We ran r2SCAN+U on tetragonal As2 F12 Mn1 (I-42d) and found that its bulk modulus is 20 GPa.

We ran r2SCAN on monoclinic C1 Sc4 Si2 (C2/m) and found that its bulk modulus is 102 GPa.